ZnHgS2(11-20) surface (P3m1), 5.9 Å thin film by PBEsol -> mean nearest-neighbor separation 2.322 Å, distance between the top and bottom atomic planes of the slab 4.428 Å, minimum atomic pair distance r_min 2.244 Å
Sc2PbSnO6 (R3) by PBEsol -> lattice constant a 5.535 Å, c 14.67 Å